Computed values

With r²SCAN+rVV10, we obtain for YBiO₂Br₂ (space group P4mm) an energy above hull (E_hull) of 18 meV atom⁻¹, an E_coh of 4.87 eV atom⁻¹, a crystal density of 6.66 g/cc and a heat of formation with spin-orbit effects included of -2.197 eV atom⁻¹.
Calculations on Cr₃O₈ (space group Pnnm) with r²SCAN+U yield a conduction-band effective mass of 3.50 m₀.
Calculations on La₂Ag₃Zn₄Ga (space group P4̄m2) with r²SCAN yield an unscreened Drude ħω_p of 3.96 eV, a smallest eigenvalue of the unscreened plasma frequency tensor of 2.47 eV, a lowest plasmon energy of 11.62 eV, a plasmonic figure of merit −ε′/ε″ at 633 nm of 0.64, a solar absorptivity of the opaque material of 32 % and a fraction of daylight transmitted by a 10-nm-thick film of 32 %.
With r²SCAN, we obtain for MoNi₂ (space group Cmcm) a K0 of 258 GPa.
With r²SCAN, we obtain for NbZnGa2 (space group I-4m2) a number of electrons in occupied 4d states per Nb atom of 4.7, a mean energy of the filled niobium 4d states measured from the Fermi level of -2.01 eV, a number of electrons in occupied 3d states per Zn atom of 9.9, a mean energy of the filled zinc 3d states measured from the Fermi level of -7.22 eV, a number of electrons in occupied 4s states per Ga atom of 1.1 and a mean energy of the filled gallium 4s states measured from the Fermi level of -6.35 eV.
Calculations on La₂Cu₃GaAl₄ (space group P4̄m2) with r²SCAN yield an interband imaginary permittivity ε″ at 0.5 eV of 58, an interband imaginary permittivity ε″ at 0.75 eV of 30, an interband imaginary permittivity ε″ at 1 eV of 22, an interband imaginary permittivity ε″ at 1.25 eV of 20, an interband imaginary permittivity ε″ at 1.5 eV of 19 and an interband imaginary permittivity ε″ at 2 eV of 21.
With HSE06, we obtain for K2MgSi4O10 (space group P-1) a calculated bandgap of 6.16 eV.
Calculations on La₂IrPdGe₄ (space group Amm2) with r²SCAN yield a number of electrons in occupied 4d states per Pd atom of 9.2, a mean energy of the filled palladium 4d states measured from the Fermi level of -3.86 eV, a number of electrons in occupied 4s states per Ge atom of 1.4, a mean energy of the filled germanium 4s states measured from the Fermi level of -8.82 eV, a number of electrons in occupied 4p states per Ge atom of 2.7 and a mean energy of the filled germanium 4p states measured from the Fermi level of -3.11 eV.
With r²SCAN+rVV10, we obtain for C₂₆H₃₂B₂N₂P₂ (space group P1̄) an E_f of -0.04 eV atom⁻¹.
Calculations on TiNb2C3 (space group C2/m) with r²SCAN yield an elastic stiffness constant C46 of 27.8 GPa.
With r²SCAN, we obtain for GeAs₂O₇ (space group P1̄) a number of electrons in occupied 4s states per Ge atom of 0.6, a germanium 4s band centre (filled states only, valence band top at zero) of -8.64 eV, a number of electrons in occupied 4p states per Ge atom of 1.0, a germanium 4p band centre (filled states only, valence band top at zero) of -5.52 eV, a number of electrons in occupied 4s states per As atom of 0.5 and an arsenic 4s band centre (filled states only, valence band top at zero) of -9.13 eV.
With r²SCAN, we obtain for Na2ScPuO6 (space group R-3) a conduction-band effective mass of 4.60 m₀.